Calculated properties

Si3B4O12 (Cm) by DFT (r2SCAN) → average volume per atom 23 Å³/atom
LiScP2Se6 (#163) by HSEsol → calculated minimum direct band gap 2.67 eV, density 4.04 g cm⁻³, E_compound − E_competing phases -57 meV/atom
SrCaBi (#139), element: F by DFT (r2SCAN) → calculated E_g (F-filled) 0.44 eV
CuFeS2 (#122) by DFT (r2SCAN) → highest magnetic moment on any atom 3.36 Bohr magnetons, magnetisation μ_0M 0.00 T [lab value: ordered moment = 3.9 μB (chalcopyrite, for Fe)]
FeSbSe (P21/c) by hybrid DFT (HSE06) → calculated E_g 1.2 eV
RbFeF4 (Pbcn) by r²SCAN+U → ΔH_f -2.8 eV/atom
LiFe6Zn2Ge4 (P6/mmm) by DFT (r2SCAN) → density 7.02 g cm⁻³, crystal binding energy relative to isolated atoms 3.72 eV/atom, total density of states (TDOS) at E_F 0.403 per eV per atom
V2PtB2 (Cmmm) by DFT (r2SCAN) → density 10.16 g cm⁻³, E_compound − E_competing phases 71 meV/atom, crystal binding energy relative to isolated atoms 6.21 eV/atom, total density of states (TDOS) at E_F 0.55 per eV per atom
Y2FeC4 (Ibam) by r²SCAN+rVV10 → average volume per atom 13 Å³/atom
Cs2Ba(O2)2 (Fddd) by DFT (r2SCAN) → magnetization M 0.0 μ_B/atom
Rb4BaAs2 (#62) by r²SCAN+rVV10 → ΔH_f -0.7 eV/atom
ZnGeF6 (Pnn2) by a fit to the RPA's screening (on r²SCAN's bands) → screening parameter 1.42 Å⁻¹
RbFeAl2F9 (#65), element: Fe by PBEsol+U+V → average U value from linear response theory 7.12 eV, metal–ligand Hubbard ⟨V⟩ (LR) 1.26 eV, PBEsol+U+V d-orbital weight at the VBM 92 %
K3NiO2 (#123) by DFT (r2SCAN) → highest magnetic moment on any atom 1.09 Bohr magnetons, magnetisation μ_0M 0.00 T, absolute spin polarisation at the Fermi level 0.0 %, energy of the lowest non-ferromagnetic order relative to the ferromagnetic state -18 meV per magnetic atom
Li4Ni3Cu9 (#155) by DFT (r2SCAN) → density 7.06 g cm⁻³, E_compound − E_competing phases 23 meV/atom, crystal binding energy relative to isolated atoms 3.44 eV/atom, total density of states (TDOS) at E_F 0.31 per eV per atom
Tm2S3 (#70) by hybrid DFT (HSE06) → density 5.83 g cm⁻³ [lab value: Tm2S3 (phase not stated): density = 6.27 g/cm³ (pycnometry)]
ordered PdBr0.4Cl1.6 (#8) by r²SCAN+rVV10 → density 4.64 g cm⁻³, crystal binding energy relative to isolated atoms 3.00 eV/atom
Cs2Fe2AuO3 (#155) by DFT (r2SCAN) → average volume per atom 23 Å³/atom
SrI2-type CaCl2 by DD-r²SCANH → excess of the smallest direct bandgap over the fundamental bandgap at the DD-r2SCANH level 0.00 eV
FeNbBr6 (#12) by r²SCAN+U → density 4.12 g cm⁻³
ReNCl2 (#44) by rev-vdW-DF2 → density 5.80 g cm⁻³, E_compound − E_competing phases 180 meV/atom
SrPt3Ga2 (#191) by DFT (r2SCAN) → average volume per atom 18 Å³/atom
CsLiNpS3 (#63) by DFT (r2SCAN) → elastic shear modulus 20.6 GPa, Young's modulus 51 GPa
KMoO3 (Pm-3m) by r²SCANh → density 5.12 g cm⁻³